Calculated properties

| Compound | Symmetry | Case | Functional | Result | expt. |
|---|---|---|---|---|---|
| Si8C7Ge | Pm, monoclinic | N(C) (site 1 of 7), 14.3% N doping | DFT-PBEsol | cell length a 5.544 angstrom; b 3.125 angstrom; lattice parameter c 10.36 angstrom; mean dopant–neighbour distance over the 4 closest atoms 1.917 angstrom; relative change in volume per atom -1.211 % | - |
| MgInAlO4 | R3m, rhombohedral | - | DFT-PBE | cell length a 3.316 angstrom; lattice parameter c 25.41 angstrom; density ρ 4.738 g/cm³; mean nearest-neighbour distance 1.961 angstrom; minimum interatomic distance 1.872 angstrom | - |
| Hf3S5Se | Cm | - | PBE+D3(BJ) | cell length a 13.22 angstrom; b 3.625 angstrom; lattice parameter c 8.560 angstrom; density ρ 6.481 g/cm³; mean nearest-neighbour distance 2.546 angstrom; conventional-cell β 104.6 ° | - |
| Ga4Se3S | P3m1 | Zn substituting for Ga (site 2 of 4), 1 in 16 | PBE+D3(BJ) | cell length a 3.751 angstrom; lattice parameter c 15.60 angstrom; mean dopant–neighbour distance over the 4 closest atoms 2.384 angstrom; relative change in volume per atom -1.383 % | - |
| Ti2Si3C5 | P3m1, trigonal | - | DFT-r2SCAN | cell length a 3.171 angstrom; lattice parameter c 13.13 angstrom | - |
| Y4Sc4Si4O19F | P1, triclinic | - | DFT-PBEsol | cell length a 6.547 angstrom; b 7.774 angstrom; lattice parameter c 9.414 angstrom | - |
| InAlP2 | R3m | Te substituting for P (site 5 of 8), 3.12% Te | DFT-PBE | cell length a 4.072 angstrom; lattice parameter c 79.66 angstrom; mean dopant–neighbour distance over the 4 closest atoms 2.709 angstrom; relative change in volume per atom 1.227 % | - |
| W3AlC2 | P63/mmc | Ga substituting for Al, 25% Ga | DFT (LDA) | cell length a 3.035 angstrom; lattice parameter c 18.29 angstrom; mean dopant–neighbour distance over the 12 closest atoms 2.892 angstrom; relative change in volume per atom -0.233 % | - |
| PtNiGeSi | Pm, monoclinic | - | DFT-PBE | cell length a 5.489 angstrom; b 3.533 angstrom; lattice parameter c 6.006 angstrom | - |
| Ga3Al4P7 | R3m | Sn substituting for P (site 4 of 7), 3.57% Sn | DFT-r2SCAN | cell length a 3.877 angstrom; lattice parameter c 66.80 angstrom; mean dopant–neighbour distance over the 4 closest atoms 2.565 angstrom; relative change in volume per atom 1.327 % | - |
| WMoSe4 | Pmmn, orthorhombic | - | rev-vdW-DF2 | cell length a 3.303 angstrom; b 13.05 angstrom; lattice parameter c 5.722 angstrom | - |
| theta-Al2O3 | - | Ga(Al) (6-fold site), site fraction 1/12 | DFT-PBE | cell length a 11.98 angstrom; b 2.956 angstrom; lattice parameter c 5.686 angstrom; mean dopant–neighbour distance over the 6 closest atoms 2.018 angstrom; relative change in volume per atom 1.297 % | - |
| Cd10SSe9 | P1, triclinic | - | DFT-PBEsol | cell length a 4.283 angstrom; b 7.419 angstrom; lattice parameter c 17.64 angstrom | - |
| InGa2PAs2 | P3m1, trigonal | S(As) (next to 1 Ga and 3 In), 5.56% S doping | DFT-PBE | cell length a 4.117 angstrom; lattice parameter c 10.09 angstrom; mean dopant–neighbour distance over the 4 closest atoms 2.590 angstrom; relative change in volume per atom 0.120 % | - |
| GaAlNAs | P3m1 | - | DFT-PBE | cell length a 3.605 angstrom; lattice parameter c 12.01 angstrom | - |
| Cd3SnS4 | Cmmm, orthorhombic | - | DFT-PBEsol | cell length a 7.721 angstrom; b 10.93 angstrom; lattice parameter c 3.884 angstrom | - |
| TiSi | - | (100) surface slab, around 11 Å in thickness | DFT-PBEsol | cell length a 3.790 angstrom; b 4.112 angstrom; mean nearest-neighbour distance 2.609 angstrom; thickness t measured between outermost atomic centres 9.091 angstrom | - |
| Cd3Se2S | Cmc21, orthorhombic | - | DFT-r2SCAN | cell length a 12.86 angstrom; b 7.417 angstrom; lattice parameter c 6.978 angstrom; density ρ 5.264 g/cm³; mean nearest-neighbour distance 2.585 angstrom; average distance between Cd and its 4 nearest neighbours 2.622 angstrom | - |
| Ti3Pt | Pm-3n | Mg substituting for Ti, 1 in 24 | DFT-PBEsol | cell length a 4.987 angstrom; mean dopant–neighbour distance over the 14 closest atoms 2.920 angstrom; relative change in volume per atom 0.458 % | - |
| Janus PtSeS | P3m1, trigonal | - | PBE+D3(BJ) | cell length a 3.678 angstrom; lattice parameter c 4.702 angstrom; density ρ 9.229 g/cm³; mean nearest-neighbour distance 2.450 angstrom; average distance between S and its 3 nearest neighbours 2.428 angstrom | - |
| WMo3S3Se5 | P3m1, trigonal | - | PBE+D3(BJ) | cell length a 3.227 angstrom; lattice parameter c 24.95 angstrom | - |
| Mg4SnSi3N8 | C2, monoclinic | Ga(Si) (site 2 of 2), site fraction 1/6 | DFT-PBE | cell length a 6.653 angstrom; b 8.597 angstrom; lattice parameter c 6.635 angstrom; mean dopant–neighbour distance over the 4 closest atoms 1.980 angstrom; relative change in volume per atom 2.125 % | - |
| HfZr2CN2 | P-3m1, trigonal | S(C), site fraction 1/4 | DFT-PBEsol | cell length a 3.272 angstrom; lattice parameter c 7.988 angstrom; mean dopant–neighbour distance over the 6 closest atoms 2.453 angstrom; relative change in volume per atom 2.890 % | - |
| η2-AlCu | C2/m | Co substituting for Cu (site 3 of 3), 1 in 15 | DFT-PBEsol | cell length a 11.91 angstrom; b 4.049 angstrom; lattice parameter c 6.802 angstrom; mean dopant–neighbour distance over the 11 closest atoms 2.532 angstrom; relative change in volume per atom -0.661 % | - |
| In4GaSc3N8 | P3m1, trigonal | - | DFT-r2SCAN | cell length a 3.502 angstrom; lattice parameter c 22.10 angstrom | - |
| AlN | Fm-3m | - | DFT-PBE | cell length a 4.069 angstrom | a = 4.05 Å (rock-salt) |
| PtCu5 | P-3m1, trigonal | Fe(Cu) (site 3 of 3), 5% Fe doping | DFT-PBEsol | cell length a 2.616 angstrom; lattice parameter c 12.32 angstrom; mean dopant–neighbour distance over the 12 closest atoms 2.560 angstrom; relative change in volume per atom 0.278 % | - |
| RuNiGe2 | P4/mmm, tetragonal | - | DFT-PBE | cell length a 3.050 angstrom; lattice parameter c 5.811 angstrom; density ρ 9.367 g/cm³; mean nearest-neighbour distance 2.585 angstrom; minimum interatomic distance 2.568 angstrom | - |
| Ga5AlN3P3 | P3m1, trigonal | C(N) (next to 3 Al and 1 Ga), site fraction 1/9 | DFT-PBE | cell length a 3.522 angstrom; lattice parameter c 17.66 angstrom; mean dopant–neighbour distance over the 4 closest atoms 2.065 angstrom; relative change in volume per atom -0.208 % | - |
| In2Ga2P3As | Cm, monoclinic | - | DFT-r2SCAN | cell length a 13.39 angstrom; b 4.035 angstrom; lattice parameter c 7.050 angstrom; density ρ 4.750 g/cm³; mean nearest-neighbour distance 2.428 angstrom; conventional-cell β 99.86 ° | - |
| Y3Si2F | P-4m2, tetragonal | - | DFT-PBEsol | cell length a 3.905 angstrom; lattice parameter c 8.938 angstrom | - |
| W4S7Se | Cm, monoclinic | - | PBE+D3(BJ) | cell length a 25.07 angstrom; b 3.169 angstrom; lattice parameter c 5.486 angstrom | - |